Simulation summary

## SnGe2SiSe8 in P-4, no. 81, -0.5% biaxial strain in the (100) plane
MACE-MPA-0 (machine-learned potential) results
E_strain: 0.192 meV/atom
average in-plane stress (tensile positive): -0.209 GPa

## Al3As2Sb in P31m, no. 157
PBEsol results
theoretical E_g: 0.80 eV

## Ag2O3 in Fdd2, no. 43, +2% biaxial strain in the (100) plane, other dimensions held
PBEsol results
orientationally averaged effective hole mass (harmonic average): 3.069 m_0
E_strain: 5.701 meV/atom
average in-plane stress (tensile positive): 3.981 GPa

## W3CrO12 in Cm, no. 8, at 10 GPa
r2SCAN results
maximum first-shell O–neighbour separation r_max: 2.050 Å
relative change in volume ΔV/V_0: -5.538 %